First-principles data

r²SCAN predicts that CdLu2O4 in Fd-3m, no. 227 has a r2SCAN-BTE phonon thermal conductivity at room temperature, maximised over all directions of 12.14 W m-1 K-1.
r²SCAN+rVV10 gives BeGeAs2 in I-42d, no. 122 a r2SCAN-BTE phonon thermal conductivity at room temperature, maximised over all directions of 47.66 W m-1 K-1.